First-principles data

formula & space group & case & method & result \\
\hline
Ga$_7$Sb$_5$As$_2$ & R3m, rhombohedral & at p = 4 GPa & DFT (PBEsol) & lowest optical-branch frequency at the BZ center (negative for an imaginary mode) 26.57 cm^-1 \\
Zn$_2$SnSiO$_6$ & R3, rhombohedral & +1.2% (11-20) biaxial strain & DFT (PBEsol) & lowest optical-branch frequency at the BZ center (negative for an imaginary mode) 103.7 cm^-1; mean clamped-ion dielectric constant 4.568; orientationally averaged refractive index in the long-wavelength limit 2.137 \\
Zr$_2$O & P-3m1, trigonal & - & HSE12s & lowest optical-branch frequency at the BZ center (negative for an imaginary mode) 126.8 cm^-1 \\
MgIn$_2$S$_4$ (magnesium indium sulfide) & P-42m, tetragonal & in the MgIn$_2$Se$_4$ lattice & DFT (PBEsol) & lowest optical-branch frequency at the BZ center (negative for an imaginary mode) 69.45 cm^-1 \\
tetragonal CHN & - & at p = 3 GPa & DFT-LDA & lowest optical-branch frequency at the BZ center (negative for an imaginary mode) 318.8 cm^-1 \\
GeBiTe$_3$ & R-3, rhombohedral & in the SiBiTe$_3$ lattice & rVV10 & lowest optical-branch frequency at the BZ center (negative for an imaginary mode) 26.35 cm^-1 \\
Ga$_6$AlAsSb$_6$ & Imm2, orthorhombic & -0.5% [100] uniaxial strain & DFT (PBEsol) & lowest optical-branch frequency at the BZ center (negative for an imaginary mode) 37.87 cm^-1 \\
HfV2S4Se2 & P-3m1 & - & rVV10 & lowest optical-branch frequency at the BZ center (negative for an imaginary mode) 23.79 cm^-1 \\